First-principles data

At the transition-state theory on optB88-vdW//r2SCAN+rVV10 level, the reaction Ru(EtCp)* + H2 → RuH* + EtCpH on amorphous Ta2O5 with 4.7 OH per nm², carrying the product of O-H* + Ru(EtCp)2 → O-Ru(EtCp)* + EtCpH (1.27 nm² cell, gas at 10 Pa) (remark: not checked against measurements; a lower path may exist; one patch of a glass that a learned potential made; the adsorbed molecule has a nearly broken bond; the saddle covers only part of the step; the slab has a lower form; with estimated vibrations) shows a log10 of the rate constant of the reaction from the adsorbed state in s⁻¹ (250 °C) of 0.5.
According to r2SCAN meta-GGA, nitrogen substituting for oxygen in amorphous Ga2O3 (at an O site originally bonded to Ga at 1.83 Å, Ga at 1.93 Å, Ga at 1.95 Å) (remark: a learned potential made the glass; not checked against measurements, and a related check on crystals missed; the RPA puts such levels lower in energy; one site in one model) has a transition level below conduction band (+1/-1) of 1.40 eV.
At the ωB97M-V/C-PCM//B3LYP-D4 with no outer waters level, the ligand-exchange equilibrium [RuO(HO2)(O2)(OH)(H2O)] + H2O2 ⇌ [RuO(HO2)2(O2)(H2O)] + H2O in water (ligand, in any protonation state: peroxide) (remark: not checked against measurements, and ωB97M-V/SMD's mean absolute error on binding constants is 8.1 log units; a ligand is largely a radical, so the oxidation state is only formal) shows a log10 of the equilibrium constant at 25 °C of 0.9.
At the CCSD(T)//ωB97X-D3(BJ) level, Cl atom elimination from SO2Cl upon gas-phase electron capture to leave the SO2⁻ anion (remark: not checked against measurements) shows a thermochemical threshold energy at 0 K of -0.77 eV.